Simulation summary

| Crystal | Space group | System | Functional | Remark | Surface energy γ [J/m2] |
|---|---|---|---|---|---|
| ilmenite-type ZnSnO3 (11-20) | No. 148 | 5.3 Å film | r2SCAN | - | 1.3 |
| VW | Cmmm | (100) surface, 4.6 Å film | HSE06 | doubtful: it includes the strain energy of another functional's geometry | 4.0 |
| ordered Ga0.8Al0.2P0.6As0.4 (11-20) | No. 160 | 5.9 Å film | optB88-vdW | doubtful: it includes the strain energy of another functional's geometry | 0.9 |
| CoAl5 | P-3m1 | (10-10) surface, 7.3 Å film | EAM (force field) | - | 1.1 |
| PdCu5 (1 0 0) | No. 65 | 7.3 Å film | HSE06 | doubtful: it includes the strain energy of another functional's geometry | 1.4 |
| Ti2In5 | P4/mbm | (100) surface, 9.9 Å film | r2SCAN+rVV10 | - | 1.4 |
| GeSiO4 | Cmmm | (010) surface, 15.3 Å film | r2SCAN+D3(BJ)-ATM | - | 1.5 |
| MgAlB4 | P6/mmm | (11-20) surface, 9.1 Å film | PET-OMat-S (machine-learned potential) | - | 2.4 |
| SrAu2Zn2 (1 0 0) | No. 139 | 8.4 Å film | optB86b-vdW | doubtful: it includes the strain energy of another functional's geometry | 1.0 |
| Cu2Sb-type MnAlGe | P4/nmm | (100) surface, 9.6 Å film | PET-OMat-S (machine-learned potential) | - | 1.3 |
| Fr2HgF2Cl2 (1 0 0) | No. 139 | 9.9 Å film | optPBE-vdW | doubtful: it includes the strain energy of another functional's geometry | 0.3 |
| HgTl | Pm-3m | (110) surface, 8.0 Å film | PET-OMat-S (machine-learned potential) | - | 0.2 |
| MgRuGa2 (0 1 0) | No. 14 | 11.1 Å film | PET-OMat-S (machine-learned potential) | - | 1.4 |
| BaCa2Br6 | P-31m | (11-20) surface, 14.7 Å film | WC | doubtful: it includes the strain energy of another functional's geometry | 0.2 |
| RbGeF2Cl (0 1 0) | No. 11 | 9.0 Å film | HISS | doubtful: it includes the strain energy of another functional's geometry | 0.1 |
| V4NiGa (1 0 0) | No. 65 | 3.9 Å film | r2SCAN | - | 2.4 |